Relaxed structures from a DFT study of the reaction O-H* + O-POCl2* → (O)2POCl* + HCl (later ligand exchange; following O-H* + POCl3 → O-POCl2* + HCl; the grafted P is bonded to one O of the surface) on amorphous SiO2 with 4.1 OH per nm²

They can include metastable forms and reference structures, such as a clean host or a free molecule. Learned potentials proposed many of the starting structures, and made any amorphous part.

A slab (Cl2H11O61PSi29), relaxed in r2SCAN+rVV10 with the first 34 atoms held:
104
Lattice="12.0481 0 0 -0.1842 12.0409 0 0 0 25" pbc="T T F"
H 6.495 8.504 6
H 1.397 2.37 6.221
H 5.891 4.253 6.189
H 11.44 11.547 6.235
O 0.269 11.591 6.618
O 0.771 2.226 6.933
O 8.161 3.645 7.092
H 10.633 4.226 7.212
Si 6.606 3.958 7.436
Si 6.571 8.685 7.449
Si 0.771 0.764 7.654
O 7.192 10.182 7.744
H 2.94 4.14 7.884
Si 9.444 3.98 8.027
O 5.941 2.668 8.148
O 7.549 7.546 8.092
O 5.076 8.57 8.086
O 2.237 0.405 8.21
O 6.488 5.182 8.481
O 9.145 0.083 8.704
O 11.695 0.874 8.784
O 9.067 5.368 8.81
O 3.884 10.753 8.875
O 9.703 2.679 8.951
Si 7.654 6.183 8.968
Si 7.948 10.878 9.001
Si 3.326 0.06 9.347
Si 10.2 1.178 9.301
Si 4.285 9.267 9.312
O 8.806 9.659 9.647
O 2.968 8.441 9.835
O 6.863 11.426 10.101
O 5.329 9.28 10.562
O 2.308 11.819 10.685
Si 3.007 4.291 9.334
O 2.98 5.885 9.485
O 4.472 1.167 9.664
Si 5.368 2.519 9.673
O 4.384 3.751 9.986
O 1.805 3.57 10.156
O 7.315 6.422 10.532
Si 2.842 7.027 10.588
O 6.528 2.641 10.824
O 10.352 1.082 10.9
Si 9.206 9.465 11.208
O 1.408 6.805 11.323
O 10.711 9.952 11.455
O 11.735 3.256 11.576
O 4.131 7.036 11.586
Si 1.302 3.297 11.674
O 9.001 7.955 11.712
Si 7.117 11.488 11.705
O 9.063 3.169 11.794
Si 10.463 2.33 11.935
Si 4.962 8.408 11.914
O 7.964 0.866 12.025
Si 7.621 2.439 12.014
Si 7.651 7.085 11.962
Si 2.016 0.277 12.142
O 8.203 10.371 12.098
O 1.958 1.909 12.233
O 0.342 11.766 12.345
O 6.412 8.014 12.481
O 1.702 4.564 12.64
O 5.88 11.332 12.738
Si 1.186 6.105 12.776
Si 11.471 10.521 12.759
O 3.975 9.264 12.859
O 7.919 6.05 13.161
O 0.312 9.273 13.277
O 2.765 11.624 13.274
O 10.743 1.758 13.411
O 11.716 6.107 13.389
O 7.178 2.747 13.548
O 1.972 7.132 13.773
O 10.407 11.124 13.837
Si 3.377 10.284 13.965
Si 1.196 8.451 14.363
Si 5.957 11.3 14.39
Si 10.361 0.581 14.459
H 8.03 10.467 14.583
Si 8.186 6.477 14.728
O 9.67 7.188 14.74
O 8.787 0.825 14.761
Si 11.166 6.664 14.825
Si 7.484 1.791 14.851
O 2.296 9.496 14.892
O 7.132 10.286 14.883
O 4.574 10.708 14.945
O 6.251 0.758 14.964
H 7.05 8.426 15.093
O 7.086 7.483 15.313
O 0.113 7.817 15.4
H 7.699 4.462 15.725
O 8.337 5.186 15.654
O 11.255 0.625 15.791
Cl 1.165 3.458 15.81
O 11.202 5.428 15.911
O 7.574 2.72 16.171
H 11.103 1.413 16.338
H 8.459 2.817 16.559
O 10.483 3.106 16.693
P 11.531 4.133 16.655
Cl 0.026 4.729 18.475

A slab (Cl2H11O61PSi29), relaxed in r2SCAN+rVV10 with the first 34 atoms held:
104
Lattice="12.0481 0 0 -0.1842 12.0409 0 0 0 25" pbc="T T F"
H 6.495 8.504 6
H 1.397 2.37 6.221
H 5.891 4.253 6.189
H 11.44 11.547 6.235
O 0.269 11.591 6.618
O 0.771 2.226 6.933
O 8.161 3.645 7.092
H 10.633 4.226 7.212
Si 6.606 3.958 7.436
Si 6.571 8.685 7.449
Si 0.771 0.764 7.654
O 7.192 10.182 7.744
H 2.94 4.14 7.884
Si 9.444 3.98 8.027
O 5.941 2.668 8.148
O 7.549 7.546 8.092
O 5.076 8.57 8.086
O 2.237 0.405 8.21
O 6.488 5.182 8.481
O 9.145 0.083 8.704
O 11.695 0.874 8.784
O 9.067 5.368 8.81
O 3.884 10.753 8.875
O 9.703 2.679 8.951
Si 7.654 6.183 8.968
Si 7.948 10.878 9.001
Si 3.326 0.06 9.347
Si 10.2 1.178 9.301
Si 4.285 9.267 9.312
O 8.806 9.659 9.647
O 2.968 8.441 9.835
O 6.863 11.426 10.101
O 5.329 9.28 10.562
O 2.308 11.819 10.685
Si 3.008 4.288 9.329
O 2.984 5.883 9.475
O 4.47 1.167 9.661
Si 5.365 2.518 9.669
O 4.382 3.751 9.986
O 1.804 3.562 10.139
O 7.33 6.404 10.545
Si 2.839 7.024 10.576
O 6.53 2.64 10.804
O 10.36 1.09 10.901
Si 9.194 9.474 11.217
O 1.394 6.809 11.29
O 10.688 9.973 11.499
O 11.734 3.271 11.559
O 4.122 7.033 11.582
Si 1.301 3.297 11.659
O 8.997 7.959 11.722
Si 7.111 11.499 11.706
O 9.059 3.188 11.752
Si 10.457 2.353 11.919
Si 4.954 8.404 11.909
O 7.972 0.874 12.009
Si 7.625 2.447 11.99
Si 7.65 7.085 11.969
Si 2.009 0.275 12.142
O 8.177 10.365 12.099
O 1.95 1.909 12.224
O 0.338 11.766 12.36
O 6.4 7.999 12.477
O 1.71 4.574 12.609
Si 1.183 6.112 12.744
O 5.868 11.36 12.735
Si 11.436 10.555 12.808
O 3.973 9.263 12.856
O 7.918 6.088 13.217
O 2.76 11.62 13.271
O 10.711 1.82 13.412
O 11.714 6.109 13.358
O 0.243 9.292 13.359
O 7.173 2.781 13.507
O 1.964 7.152 13.73
O 10.386 11.197 13.873
Si 3.374 10.282 13.963
Si 1.184 8.445 14.373
Si 5.938 11.355 14.388
Si 10.328 0.664 14.485
Si 8.155 6.609 14.749
O 8.741 0.868 14.757
Si 7.44 1.862 14.849
Si 11.205 6.598 14.829
O 9.703 7.119 14.8
H 8.04 10.743 14.793
O 2.298 9.484 14.889
O 7.148 10.391 14.902
O 4.574 10.711 14.937
O 6.211 0.812 14.951
H 7.172 8.681 15.076
O 7.16 7.729 15.295
O 0.151 7.74 15.426
O 11.235 0.744 15.797
Cl 1.672 3.966 15.794
O 11.21 5.287 15.829
O 7.953 5.36 15.785
H 7.735 3.721 15.983
O 7.504 2.786 16.144
H 11.233 1.557 16.338
H 7.521 5.649 16.596
P -0.045 4.331 16.754
O 11.279 3.121 17.127
Cl 0.485 5.449 18.318

A slab (Cl2H11O61PSi29), relaxed in r2SCAN+rVV10 with the first 34 atoms held:
104
Lattice="12.0481 0 0 -0.1842 12.0409 0 0 0 25" pbc="T T F"
H 6.495 8.504 6
H 1.397 2.37 6.221
H 5.891 4.253 6.189
H 11.44 11.547 6.236
O 0.269 11.59 6.618
O 0.771 2.226 6.933
O 8.161 3.645 7.092
H 10.634 4.226 7.212
Si 6.606 3.958 7.436
Si 6.571 8.685 7.449
Si 0.771 0.764 7.654
O 7.192 10.182 7.744
H 2.94 4.14 7.884
Si 9.444 3.98 8.027
O 5.941 2.668 8.148
O 7.549 7.546 8.092
O 5.076 8.57 8.086
O 2.237 0.405 8.21
O 6.488 5.182 8.481
O 9.145 0.083 8.704
O 11.695 0.874 8.784
O 9.067 5.368 8.81
O 3.884 10.753 8.875
O 9.703 2.679 8.951
Si 7.654 6.183 8.968
Si 7.948 10.878 9
Si 3.326 0.06 9.346
Si 10.2 1.178 9.301
Si 4.285 9.267 9.312
O 8.806 9.659 9.647
O 2.968 8.441 9.835
O 6.863 11.426 10.101
O 5.329 9.28 10.562
O 2.308 11.819 10.685
Si 3.006 4.293 9.328
O 3.016 5.891 9.441
O 4.472 1.163 9.659
Si 5.362 2.516 9.669
O 4.372 3.742 9.988
O 1.79 3.61 10.159
O 7.344 6.43 10.541
Si 2.863 7.015 10.557
O 6.52 2.632 10.811
O 10.329 1.088 10.905
Si 9.206 9.486 11.214
O 1.416 6.787 11.257
O 10.686 10.031 11.486
O 11.719 3.251 11.567
O 4.148 7.012 11.559
Si 1.287 3.308 11.673
O 9.015 7.978 11.738
Si 7.097 11.479 11.703
O 9.024 3.171 11.788
Si 10.431 2.348 11.931
Si 4.961 8.392 11.905
Si 7.584 2.439 12.026
Si 7.671 7.09 11.976
Si 2.021 0.29 12.143
O 7.914 0.86 12.065
O 8.193 10.375 12.101
O 1.971 1.926 12.214
O 0.334 11.822 12.379
O 6.407 7.989 12.494
O 1.664 4.578 12.649
Si 1.169 6.13 12.717
O 5.848 11.239 12.697
O 3.931 9.228 12.824
Si 11.42 10.613 12.804
O 7.974 6.055 13.175
O 11.679 6.186 13.277
O 0.233 9.345 13.325
O 2.776 11.618 13.263
O 10.682 1.821 13.425
O 7.094 2.778 13.532
O 1.928 7.176 13.714
Si 3.366 10.258 13.94
O 10.359 11.237 13.883
Si 1.155 8.484 14.34
Si 5.948 11.219 14.348
Si 10.252 0.694 14.507
H 8.045 10.457 14.55
O 8.69 0.963 14.822
Si 8.191 6.353 14.771
Si 11.272 6.579 14.804
O 6.168 0.685 14.862
Si 7.301 1.83 14.867
O 2.27 9.504 14.875
O 7.154 10.246 14.85
O 4.585 10.596 14.921
O 9.728 6.886 14.952
H 7.096 8.334 15.105
O 7.15 7.404 15.374
O 0.1 7.815 15.385
O 8.061 4.999 15.639
O 11.736 5.257 15.696
O 11.132 0.792 15.852
H 8.852 4.504 15.922
H 7.169 3.624 16.142
O 7.095 2.658 16.215
H 10.876 1.532 16.419
O 10.195 3.473 16.631
P 11.331 4.37 16.893
Cl 0.948 3.403 17.362
Cl 10.988 5.623 18.406

A slab (Cl2H11O61PSi29), relaxed in r2SCAN+rVV10 with the first 34 atoms held:
104
Lattice="12.0481 0 0 -0.1842 12.0409 0 0 0 25" pbc="T T F"
H 6.495 8.504 6
H 1.397 2.37 6.221
H 5.891 4.253 6.189
H 11.44 11.547 6.235
O 0.269 11.591 6.618
O 0.771 2.226 6.933
O 8.161 3.645 7.092
H 10.633 4.226 7.212
Si 6.606 3.958 7.436
Si 6.571 8.685 7.449
Si 0.771 0.764 7.654
O 7.192 10.182 7.744
H 2.94 4.14 7.884
Si 9.444 3.98 8.027
O 5.941 2.668 8.148
O 7.549 7.546 8.092
O 5.076 8.57 8.086
O 2.237 0.405 8.21
O 6.488 5.182 8.481
O 9.145 0.083 8.704
O 11.695 0.874 8.784
O 9.067 5.368 8.81
O 3.884 10.753 8.875
O 9.703 2.679 8.951
Si 7.654 6.183 8.968
Si 7.948 10.878 9.001
Si 3.326 0.06 9.347
Si 10.2 1.178 9.301
Si 4.285 9.267 9.312
O 8.806 9.659 9.647
O 2.968 8.441 9.835
O 6.863 11.426 10.101
O 5.329 9.28 10.562
O 2.308 11.819 10.685
Si 3.012 4.291 9.331
O 3.008 5.888 9.46
O 4.473 1.165 9.662
Si 5.367 2.517 9.672
O 4.383 3.748 9.987
O 1.807 3.584 10.158
O 7.316 6.422 10.533
Si 2.854 7.019 10.57
O 6.523 2.636 10.822
O 10.341 1.081 10.901
Si 9.199 9.471 11.214
O 1.412 6.786 11.279
O 10.694 9.97 11.492
O 11.726 3.254 11.551
O 4.136 7.028 11.576
Si 1.293 3.295 11.669
O 8.998 7.959 11.715
Si 7.106 11.488 11.706
O 9.049 3.173 11.781
Si 10.451 2.34 11.923
Si 4.959 8.403 11.911
O 7.949 0.866 12.04
Si 7.611 2.44 12.014
Si 7.649 7.087 11.962
Si 2.009 0.271 12.143
O 8.19 10.371 12.101
O 1.948 1.904 12.223
O 0.336 11.762 12.354
O 6.408 8.01 12.484
O 1.675 4.56 12.645
Si 1.171 6.108 12.735
O 5.863 11.322 12.731
Si 11.451 10.539 12.799
O 3.965 9.252 12.856
O 7.923 6.052 13.163
O 11.686 6.152 13.299
O 0.261 9.279 13.338
O 2.752 11.607 13.274
O 10.723 1.789 13.406
O 7.166 2.761 13.546
O 1.957 7.132 13.733
O 10.412 11.172 13.886
Si 3.362 10.265 13.965
Si 1.178 8.425 14.372
Si 5.94 11.295 14.383
Si 10.35 0.639 14.482
H 8.026 10.512 14.623
Si 8.181 6.465 14.732
O 8.772 0.859 14.783
Si 11.175 6.599 14.783
O 9.681 7.135 14.785
O 6.228 0.758 14.944
Si 7.451 1.804 14.852
O 2.287 9.467 14.893
O 7.123 10.296 14.884
O 4.563 10.692 14.941
H 7.061 8.428 15.086
O 7.099 7.488 15.32
O 0.124 7.728 15.407
H 7.669 4.438 15.719
O 8.306 5.166 15.653
O 11.303 5.213 15.683
O 11.245 0.757 15.809
O 7.504 2.73 16.175
H 11.065 1.545 16.347
H 8.384 2.821 16.585
O 10.24 3.186 16.831
P 11.003 4.434 16.981
Cl 0.771 4.068 17.728
Cl 10.186 5.726 18.254

A slab (ClH10O61PSi29), relaxed in r2SCAN+rVV10 with the first 34 atoms held:
102
Lattice="12.0481 0 0 -0.1842 12.0409 0 0 0 25" pbc="T T F"
H 6.495 8.504 6
H 1.397 2.37 6.221
H 5.891 4.253 6.189
H 11.44 11.547 6.235
O 0.269 11.591 6.618
O 0.771 2.226 6.933
O 8.161 3.645 7.092
H 10.633 4.226 7.212
Si 6.606 3.958 7.436
Si 6.571 8.685 7.449
Si 0.771 0.764 7.654
O 7.192 10.182 7.744
H 2.94 4.14 7.884
Si 9.444 3.98 8.027
O 5.941 2.668 8.148
O 7.549 7.546 8.092
O 5.076 8.57 8.086
O 2.237 0.405 8.21
O 6.488 5.182 8.481
O 9.145 0.083 8.704
O 11.695 0.874 8.784
O 9.067 5.368 8.81
O 3.884 10.753 8.875
O 9.703 2.679 8.951
Si 7.654 6.183 8.968
Si 7.948 10.878 9.001
Si 3.326 0.06 9.347
Si 10.2 1.178 9.301
Si 4.285 9.267 9.312
O 8.806 9.659 9.647
O 2.968 8.441 9.835
O 6.863 11.426 10.101
O 5.329 9.28 10.562
O 2.308 11.819 10.685
Si 3.006 4.294 9.33
O 3.006 5.891 9.454
O 4.472 1.164 9.659
Si 5.364 2.518 9.672
O 4.376 3.746 9.985
O 1.795 3.6 10.159
O 7.311 6.416 10.535
Si 2.854 7.019 10.568
O 6.517 2.638 10.821
O 10.333 1.086 10.903
Si 9.204 9.481 11.215
O 1.414 6.79 11.282
O 10.691 9.989 11.513
O 11.717 3.262 11.555
O 4.14 7.024 11.569
Si 1.285 3.306 11.671
O 8.993 7.963 11.706
Si 7.103 11.483 11.705
O 9.031 3.175 11.779
Si 10.437 2.35 11.923
Si 4.952 8.405 11.909
Si 7.592 2.443 12.028
Si 7.644 7.097 11.952
Si 2.015 0.283 12.143
O 7.922 0.865 12.053
O 8.196 10.375 12.102
O 1.949 1.916 12.214
O 0.341 11.78 12.371
O 6.399 8.001 12.496
O 1.671 4.57 12.649
Si 1.184 6.122 12.744
O 5.86 11.259 12.713
O 3.94 9.247 12.838
Si 11.437 10.575 12.824
O 7.937 6.064 13.167
O 11.704 6.168 13.327
O 2.772 11.625 13.268
O 10.7 1.814 13.411
O 0.244 9.306 13.358
O 7.138 2.782 13.547
O 1.965 7.165 13.728
O 10.401 11.218 13.911
Si 3.37 10.276 13.954
Si 1.191 8.461 14.37
Si 5.949 11.259 14.366
Si 10.302 0.688 14.504
H 8.036 10.479 14.627
Si 8.276 6.532 14.683
O 9.702 7.325 14.659
O 8.726 0.909 14.791
Si 11.177 6.7 14.772
O 6.182 0.733 14.867
Si 7.372 1.824 14.87
O 2.291 9.502 14.892
O 7.132 10.265 14.888
O 4.582 10.643 14.934
H 7.042 8.327 15.253
O 7.147 7.376 15.424
O 0.155 7.769 15.424
O 8.585 5.158 15.553
O 11.186 0.836 15.838
O 11.07 5.383 15.769
O 7.281 2.654 16.233
H 11 1.632 16.356
P 9.803 4.773 16.455
H 8.136 2.82 16.66
O 9.906 3.333 16.707
Cl 9.568 5.828 18.132

A slab (ClH10O61PSi29), relaxed in r2SCAN+rVV10 with the first 34 atoms held:
102
Lattice="12.0481 0 0 -0.1842 12.0409 0 0 0 25" pbc="T T F"
H 6.495 8.504 6
H 1.397 2.37 6.221
H 5.891 4.253 6.189
H 11.44 11.547 6.235
O 0.269 11.591 6.618
O 0.771 2.226 6.933
O 8.161 3.645 7.092
H 10.633 4.226 7.212
Si 6.606 3.958 7.436
Si 6.571 8.685 7.449
Si 0.771 0.764 7.654
O 7.192 10.182 7.744
H 2.94 4.14 7.884
Si 9.444 3.98 8.027
O 5.941 2.668 8.148
O 7.549 7.546 8.092
O 5.076 8.57 8.086
O 2.237 0.405 8.21
O 6.488 5.182 8.481
O 9.145 0.083 8.704
O 11.695 0.874 8.784
O 9.067 5.368 8.81
O 3.884 10.753 8.875
O 9.703 2.679 8.951
Si 7.654 6.183 8.968
Si 7.948 10.878 9.001
Si 3.326 0.06 9.347
Si 10.2 1.178 9.301
Si 4.285 9.267 9.312
O 8.806 9.659 9.647
O 2.968 8.441 9.835
O 6.863 11.426 10.101
O 5.329 9.28 10.562
O 2.308 11.819 10.685
Si 3.01 4.296 9.33
O 3.019 5.894 9.451
O 4.472 1.163 9.658
Si 5.363 2.515 9.667
O 4.377 3.744 9.987
O 1.797 3.614 10.163
O 7.315 6.417 10.536
Si 2.857 7.019 10.566
O 6.526 2.628 10.803
O 10.338 1.089 10.903
Si 9.204 9.481 11.215
O 1.412 6.789 11.271
O 10.685 10.004 11.511
O 11.72 3.267 11.552
O 4.139 7.025 11.572
Si 1.286 3.315 11.674
O 8.998 7.962 11.711
Si 7.104 11.484 11.706
O 9.034 3.178 11.77
Si 10.441 2.353 11.923
Si 4.955 8.404 11.91
Si 7.599 2.439 12.009
Si 7.651 7.092 11.954
Si 2.014 0.29 12.143
O 7.935 0.863 12.053
O 8.186 10.364 12.101
O 1.955 1.925 12.211
O 0.337 11.799 12.378
O 6.401 7.988 12.501
O 1.663 4.582 12.655
Si 1.176 6.137 12.739
O 5.865 11.27 12.72
O 3.949 9.252 12.839
Si 11.415 10.604 12.827
O 7.95 6.049 13.162
O 11.695 6.194 13.318
O 2.779 11.633 13.263
O 10.696 1.83 13.414
O 0.221 9.337 13.37
O 7.115 2.789 13.513
O 1.952 7.19 13.714
O 10.352 11.248 13.886
Si 3.377 10.285 13.951
Si 1.182 8.487 14.363
Si 5.965 11.246 14.373
Si 10.282 0.715 14.516
H 8.04 10.417 14.582
Si 8.296 6.476 14.686
O 9.694 7.309 14.681
O 8.718 0.994 14.829
Si 11.185 6.714 14.775
O 6.207 0.711 14.898
Si 7.336 1.861 14.86
O 2.29 9.518 14.885
O 7.141 10.236 14.878
O 4.589 10.641 14.935
H 7.007 8.208 15.302
O 0.152 7.793 15.423
O 8.635 5.078 15.525
O 7.143 7.26 15.461
O 11.197 0.799 15.83
O 11.111 5.402 15.767
H 7.352 3.677 16.121
O 7.085 2.757 16.163
H 11.022 1.593 16.359
P 9.888 4.672 16.411
O 10.059 3.236 16.557
Cl 9.581 5.619 18.14

A slab (ClH10O61PSi29), relaxed in r2SCAN+rVV10 with the first 34 atoms held:
102
Lattice="12.0481 0 0 -0.1842 12.0409 0 0 0 25" pbc="T T F"
H 6.495 8.504 6
H 1.397 2.37 6.221
H 5.891 4.253 6.189
H 11.44 11.547 6.235
O 0.269 11.591 6.618
O 0.771 2.226 6.933
O 8.161 3.645 7.092
H 10.633 4.226 7.212
Si 6.606 3.958 7.436
Si 6.571 8.685 7.449
Si 0.771 0.764 7.654
O 7.192 10.182 7.744
H 2.94 4.14 7.884
Si 9.444 3.98 8.027
O 5.941 2.668 8.148
O 7.549 7.546 8.092
O 5.076 8.57 8.086
O 2.237 0.405 8.21
O 6.488 5.182 8.481
O 9.145 0.083 8.704
O 11.695 0.874 8.784
O 9.067 5.368 8.81
O 3.884 10.753 8.875
O 9.703 2.679 8.951
Si 7.654 6.183 8.968
Si 7.948 10.878 9.001
Si 3.326 0.06 9.347
Si 10.2 1.178 9.301
Si 4.285 9.267 9.312
O 8.806 9.659 9.647
O 2.968 8.441 9.835
O 6.863 11.426 10.101
O 5.329 9.28 10.562
O 2.308 11.819 10.685
Si 3.012 4.302 9.335
O 3.013 5.898 9.476
O 4.473 1.164 9.659
Si 5.364 2.515 9.668
O 4.382 3.747 9.987
O 1.802 3.623 10.174
O 7.304 6.451 10.516
Si 2.853 7.029 10.586
O 6.528 2.624 10.811
O 10.332 1.08 10.901
Si 9.195 9.474 11.211
O 1.409 6.811 11.299
O 10.687 9.994 11.449
O 11.721 3.257 11.548
O 4.131 7.042 11.595
Si 1.284 3.324 11.683
O 9.008 7.961 11.732
Si 7.099 11.494 11.707
O 9.05 3.172 11.762
Si 10.451 2.338 11.926
Si 7.672 7.067 11.949
Si 4.98 8.402 11.927
Si 7.614 2.446 12.005
Si 2.003 0.301 12.134
O 7.945 0.867 12.073
O 8.164 10.352 12.096
O 1.966 1.938 12.217
O 0.308 11.841 12.331
O 6.418 7.941 12.519
O 1.623 4.597 12.672
O 5.852 11.326 12.72
Si 1.136 6.153 12.759
Si 11.415 10.614 12.752
O 4.003 9.263 12.881
O 8.021 5.893 13.004
O 11.644 6.227 13.321
O 0.278 9.382 13.279
O 2.745 11.624 13.254
O 10.716 1.805 13.412
O 7.157 2.823 13.52
O 1.898 7.189 13.766
O 10.295 11.208 13.776
Si 3.38 10.304 13.963
Si 1.148 8.53 14.345
H 7.95 10.272 14.345
Si 5.962 11.312 14.376
Si 10.319 0.649 14.482
Si 8.437 5.877 14.556
Si 7.412 1.893 14.847
Si 11.157 6.716 14.806
O 9.571 7.036 14.794
O 6.242 0.787 14.913
O 8.791 1.036 14.889
O 9.282 4.484 14.945
O 2.287 9.523 14.884
O 7.154 10.353 14.879
O 4.564 10.755 14.944
O 0.021 7.926 15.366
O 7.165 6.011 15.517
O 11.321 0.548 15.729
O 11.379 5.444 15.847
H 6.866 5.193 15.932
O 7.258 2.928 16.096
H 11.361 1.368 16.245
P 10.288 4.363 16.153
O 10.799 3.029 16.409
H 7.316 2.549 16.976
Cl 9.333 5.092 17.766

A slab (ClH10O61PSi29), relaxed in r2SCAN+rVV10 with the first 34 atoms held:
102
Lattice="12.0481 0 0 -0.1842 12.0409 0 0 0 25" pbc="T T F"
H 6.495 8.504 6
H 1.397 2.37 6.221
H 5.891 4.253 6.189
H 11.44 11.547 6.236
O 0.269 11.59 6.618
O 0.771 2.226 6.933
O 8.161 3.645 7.092
H 10.634 4.226 7.212
Si 6.606 3.958 7.436
Si 6.571 8.685 7.449
Si 0.771 0.764 7.654
O 7.192 10.182 7.744
H 2.94 4.14 7.884
Si 9.444 3.98 8.027
O 5.941 2.668 8.148
O 7.549 7.546 8.092
O 5.076 8.57 8.086
O 2.237 0.405 8.21
O 6.488 5.182 8.481
O 9.145 0.083 8.704
O 11.695 0.874 8.784
O 9.067 5.368 8.81
O 3.884 10.753 8.875
O 9.703 2.679 8.951
Si 7.654 6.183 8.968
Si 7.948 10.878 9
Si 3.326 0.06 9.346
Si 10.2 1.178 9.301
Si 4.285 9.267 9.312
O 8.806 9.659 9.647
O 2.968 8.441 9.835
O 6.863 11.426 10.101
O 5.329 9.28 10.562
O 2.308 11.819 10.685
Si 3.005 4.294 9.33
O 3.005 5.891 9.455
O 4.472 1.164 9.66
Si 5.364 2.518 9.672
O 4.375 3.746 9.985
O 1.795 3.599 10.158
O 7.311 6.417 10.535
Si 2.855 7.019 10.569
O 6.515 2.639 10.823
O 10.334 1.086 10.903
Si 9.205 9.481 11.214
O 1.414 6.791 11.283
O 10.692 9.988 11.511
O 11.717 3.262 11.556
O 4.141 7.024 11.57
Si 1.285 3.306 11.672
O 8.993 7.963 11.705
Si 7.103 11.482 11.706
O 9.031 3.175 11.777
Si 10.436 2.349 11.923
Si 4.952 8.405 11.91
Si 7.593 2.443 12.029
Si 7.644 7.097 11.951
Si 2.015 0.283 12.143
O 7.921 0.865 12.054
O 8.198 10.375 12.101
O 1.95 1.916 12.214
O 0.34 11.781 12.369
O 6.399 8 12.497
O 1.672 4.57 12.649
Si 1.185 6.122 12.745
O 5.861 11.256 12.714
O 3.94 9.246 12.839
Si 11.438 10.574 12.822
O 7.937 6.061 13.164
O 11.705 6.167 13.328
O 2.772 11.625 13.268
O 10.697 1.814 13.411
O 0.247 9.305 13.354
O 7.144 2.781 13.549
O 1.965 7.163 13.73
O 10.403 11.216 13.909
Si 3.37 10.276 13.954
Si 1.192 8.461 14.369
Si 5.95 11.258 14.367
Si 10.304 0.685 14.503
Si 8.278 6.523 14.681
O 9.701 7.321 14.66
H 8.037 10.493 14.659
O 8.727 0.902 14.793
Si 11.178 6.699 14.773
O 6.184 0.733 14.867
Si 7.375 1.821 14.871
O 2.291 9.503 14.892
O 7.131 10.264 14.894
O 4.581 10.644 14.933
H 7.04 8.311 15.258
O 7.148 7.36 15.429
O 0.153 7.772 15.423
O 8.593 5.146 15.544
O 11.191 0.832 15.835
O 11.074 5.385 15.773
O 7.287 2.649 16.235
H 11.009 1.629 16.352
P 9.808 4.766 16.451
H 8.142 2.811 16.663
O 9.917 3.326 16.702
Cl 9.558 5.817 18.129

A slab (ClH10O61PSi29), relaxed in r2SCAN+rVV10 with the first 34 atoms held:
102
Lattice="12.0481 0 0 -0.1842 12.0409 0 0 0 25" pbc="T T F"
H 6.495 8.504 6
H 1.397 2.37 6.221
H 5.891 4.253 6.189
H 11.44 11.547 6.235
O 0.269 11.591 6.618
O 0.771 2.226 6.933
O 8.161 3.645 7.092
H 10.633 4.226 7.212
Si 6.606 3.958 7.436
Si 6.571 8.685 7.449
Si 0.771 0.764 7.654
O 7.192 10.182 7.744
H 2.94 4.14 7.884
Si 9.444 3.98 8.027
O 5.941 2.668 8.148
O 7.549 7.546 8.092
O 5.076 8.57 8.086
O 2.237 0.405 8.21
O 6.488 5.182 8.481
O 9.145 0.083 8.704
O 11.695 0.874 8.784
O 9.067 5.368 8.81
O 3.884 10.753 8.875
O 9.703 2.679 8.951
Si 7.654 6.183 8.968
Si 7.948 10.878 9.001
Si 3.326 0.06 9.347
Si 10.2 1.178 9.301
Si 4.285 9.267 9.312
O 8.806 9.659 9.647
O 2.968 8.441 9.835
O 6.863 11.426 10.101
O 5.329 9.28 10.562
O 2.308 11.819 10.685
Si 3.008 4.296 9.33
O 3.013 5.894 9.454
O 4.472 1.163 9.658
Si 5.363 2.516 9.668
O 4.377 3.745 9.986
O 1.796 3.612 10.163
O 7.314 6.418 10.536
Si 2.855 7.019 10.568
O 6.524 2.629 10.807
O 10.338 1.089 10.903
Si 9.206 9.481 11.214
O 1.412 6.792 11.277
O 10.689 10.002 11.506
O 11.72 3.266 11.557
O 4.139 7.025 11.573
Si 1.286 3.315 11.676
O 8.999 7.963 11.709
Si 7.105 11.483 11.706
O 9.034 3.177 11.768
Si 10.44 2.352 11.924
Si 4.956 8.404 11.91
Si 7.599 2.439 12.011
Si 7.651 7.093 11.953
Si 2.015 0.29 12.143
O 7.934 0.863 12.053
O 8.189 10.365 12.1
O 1.956 1.925 12.212
O 0.338 11.798 12.379
O 6.401 7.989 12.501
O 1.664 4.582 12.655
Si 1.177 6.136 12.744
O 5.868 11.266 12.721
O 3.948 9.251 12.839
Si 11.418 10.6 12.822
O 7.952 6.047 13.158
O 11.697 6.191 13.328
O 2.781 11.634 13.263
O 10.694 1.825 13.413
O 0.227 9.333 13.363
O 7.123 2.787 13.519
O 1.954 7.188 13.721
O 10.354 11.24 13.883
Si 3.379 10.286 13.95
Si 1.184 8.488 14.363
Si 5.968 11.243 14.374
Si 10.287 0.706 14.514
H 8.044 10.421 14.603
Si 8.3 6.468 14.683
O 9.693 7.309 14.681
O 8.722 0.981 14.832
Si 11.185 6.719 14.781
O 6.212 0.709 14.899
Si 7.344 1.855 14.863
O 2.29 9.52 14.884
O 7.141 10.232 14.882
O 4.59 10.64 14.934
H 7.003 8.189 15.308
O 0.15 7.802 15.424
O 8.646 5.066 15.512
O 7.144 7.241 15.464
O 11.208 0.784 15.824
O 11.115 5.415 15.785
H 7.337 3.676 16.119
O 7.1 2.748 16.17
H 11.044 1.581 16.352
P 9.894 4.659 16.403
O 10.082 3.224 16.528
Cl 9.557 5.574 18.145
